Pd5Te (C2/m), (010) surface, 4.0 Å film by DFT (r2SCAN) → mean nearest-neighbour distance 2.521 Å, film thickness measured between the outermost atomic centers 3.050 Å, minimum distance between any two atoms 2.457 Å
IrCaO4 (P21/c) by DFT (r2SCAN) → unit-cell parameter a 5.401 Å, b-axis length 5.144 Å, unit cell dimension c 5.119 Å